compound & space group & method & mean bond length at the Ni site for 10-fold coordination [Å] \\
\hline
Al$_3$Cu$_2$Ni & Imma & PBEsol & 2.471 \\